Computed values

DFT-r2SCAN gives SrLaZrTaO4N2 (P2_1, #4) (gap: HSE06, wavelength: 775, thickness: 500) a calculated EP at the smallest direct gap of 0.09 eV.